As1 B2 N1 [#115], -1% isotropic strain within the (100) plane
functional: DFT (PBE)
energy relative to the unstrained cell: 3.019 meV/atom
mean in-plane stress, positive in tension: -5.138 GPa